| formula | system | method | remark | result |
|---|---|---|---|---|
| amorphous In-Ga-Zn-O (In:Ga:Zn = 2:1:2) | O atom (of those within 4 Å) whose 1s level changes most at an O vacancy (charge +2) | r²SCAN with half a core hole | such values missed their lab check; a learned potential made the glass; some sites include a lasting rearrangement of the glass | O K-edge XANES onset energy shift with respect to the same atom in the defect-free host, 31-site average -0.19 eV; minimum signed shift among 31 sites of the O K-edge NEXAFS onset from that of the same atom in the defect-free cell -1.78 eV; O K-edge absorption onset shift relative to the same atom without the defect, maximum over 31 sites 1.08 eV; spread (1 s.d.) of the X-ray absorption onset shift at the oxygen K edge among 31 sites 0.57 eV; site-averaged O K-edge onset shift ΔE_onset for O bonded to 2 In and 1 Ga (3 sites, relative to the same atom in the defect-free cell) -0.14 eV; O K-edge XAS onset shift versus the same atom in the defect-free cell, averaged over 5 sites with 2 In, 1 Ga and 1 Zn neighbours -0.51 eV |
| amorphous Ga-Zn-O with Ga:Zn = 2:1 | O atom (of a hydroxyl; neighbours Ga at 1.88 Å (which has 5 O), Zn at 1.90 Å (4 O); H at 0.989 Å; 0.99 Å from the defect) at interstitial H (charge +1; as a hydroxyl; nearest metals Ga at 2.4 Å, Zn at 2.5 Å, Zn at 2.6 Å, Ga at 2.7 Å and Ga at 3.0 Å) | r²SCAN with half a core hole | such values missed their lab check; a learned potential made the glass; includes a lasting rearrangement of the glass | change in oxygen K-edge X-ray absorption onset energy from that of the same atom without the defect 1.53 eV; O K-edge XAS centroid shift vs. the same atom in the defect-free structure 1.57 eV |
| amorphous Ga-Zn-O with Ga:Zn = 1:2 | O atom (neighbours Ga at 1.96 Å (which has 4 O), Zn at 2.02 Å (4 O), Ga at 2.07 Å (4 O), Zn at 2.10 Å (4 O); 2.48 Å from the defect) at an O vacancy (charge +2; the missing O was bonded to 1 Ga and 3 Zn; nearest metals Ga at 2.1 Å, Zn at 2.3 Å, Zn at 2.4 Å, Zn at 2.5 Å and Zn at 3.2 Å) | LAK with a full core hole on r²SCAN geometries | such values missed their lab check; a learned potential made the glass | change in oxygen K-edge X-ray absorption onset energy from that of the same atom without the defect 0.04 eV; O K-edge XAS centroid shift vs. the same atom in the defect-free structure -0.21 eV |
| amorphous In-Ga-O with In:Ga = 3:1 | O atom (neighbours In at 2.10 Å (which has 5 O), In at 2.14 Å (5 O), In at 2.18 Å (5 O); 2.86 Å from the defect) at an O vacancy (charge +2; the missing O was bonded to 4 In; nearest metals In at 2.2 Å, In at 2.4 Å, In at 2.7 Å, In at 2.7 Å and In at 3.3 Å) | r²SCAN with a full core hole | such values missed their lab check; a learned potential made the glass; includes a lasting rearrangement of the glass | change in oxygen K-edge X-ray absorption onset energy from that of the same atom without the defect -0.75 eV; O K-edge XAS centroid shift vs. the same atom in the defect-free structure 0.06 eV |
| amorphous In-Zn-O with In:Zn = 1:2 | O atom (of those within 4 Å) whose 1s level changes most at an O vacancy (charge +2) | r²SCAN with half a core hole | such values missed their lab check; a learned potential made the glass; some sites aren't minima in HSE06; some sites include a lasting rearrangement of the glass | O K-edge absorption onset shift relative to the same atom without the defect, maximum over 31 sites 0.37 eV; spread (1 s.d.) of the X-ray absorption onset shift at the oxygen K edge among 31 sites 0.35 eV; site-averaged O K-edge onset shift ΔE_onset for O bonded to 2 In and 1 Zn (3 sites, relative to the same atom in the defect-free cell) -0.32 eV; site-averaged O K-edge onset shift ΔE_onset for O bonded to 2 In and 2 Zn (8 sites, relative to the same atom in the defect-free cell) -0.16 eV; site-averaged O K-edge onset shift ΔE_onset for O bonded to 1 In and 3 Zn (10 sites, relative to the same atom in the defect-free cell) -0.13 eV; mean change in the O K-edge absorption threshold of each atom on introducing the defect, over the 5 O atoms bonded to 4 Zn -0.40 eV |
| amorphous In-Ga-Zn-O (In:Ga:Zn = 3:2:1) | O atom (of a hydroxyl; neighbours Zn at 2.03 Å (which has 4 O), In at 2.23 Å (5 O), In at 2.24 Å (6 O); H at 0.969 Å; 0.97 Å from the defect) at interstitial H (charge +1; as a hydroxyl; nearest metals Zn at 2.3 Å, In at 2.4 Å, In at 2.6 Å, In at 2.7 Å and In at 3.5 Å) | r²SCAN with a full core hole | such values missed their lab check; a learned potential made the glass | change in oxygen K-edge X-ray absorption onset energy from that of the same atom without the defect 2.16 eV; O K-edge XAS centroid shift vs. the same atom in the defect-free structure 0.82 eV |
| amorphous In-Zn-O with In:Zn = 1:3 | O atom (neighbours Zn at 1.92 Å (which has 4 O), Zn at 1.93 Å (4 O), In at 2.06 Å (5 O), Zn at 2.32 Å (4 O); 3.52 Å from the defect) at an O vacancy (charge +2; the missing O was bonded to 2 In and 1 Zn; nearest metals In at 2.4 Å, In at 2.4 Å, Zn at 2.7 Å, Zn at 3.0 Å and Zn at 3.4 Å) | LAK with a full core hole on r²SCAN geometries | such values missed their lab check; a learned potential made the glass | change in oxygen K-edge X-ray absorption onset energy from that of the same atom without the defect -0.18 eV; O K-edge XAS centroid shift vs. the same atom in the defect-free structure 0.03 eV |
| amorphous In-Ga-Zn oxide (In:Ga:Zn = 2:1:1) | O atom (of those within 4 Å) whose 1s level changes most at an O vacancy (charge 0) | r²SCAN with half a core hole | such values missed their lab check; a learned potential made the glass; some sites may ionize in a larger cell; some sites include a lasting rearrangement of the glass | site-averaged O K-edge onset shift ΔE_onset for O bonded to 3 In and 1 Zn (3 sites, relative to the same atom in the defect-free cell) -0.15 eV; mean change in the O K-edge absorption threshold of each atom on introducing the defect, over the 3 O atoms bonded to 4 In -0.20 eV; O K-edge XAS onset shift versus the same atom in the defect-free cell, averaged over 3 sites with 1 In, 1 Ga and 2 Zn neighbours -0.25 eV; mean O K-edge XAS centroid shift over 33 sites, relative to the same atom in the defect-free structure -0.14 eV; minimum signed shift among 33 sites of the O K-edge NEXAFS centroid from that of the same atom in the defect-free cell -0.64 eV; shift in the center of gravity of the O K-edge absorption spectrum relative to the same atom in the defect-free structure, highest value among 33 sites 0.42 eV |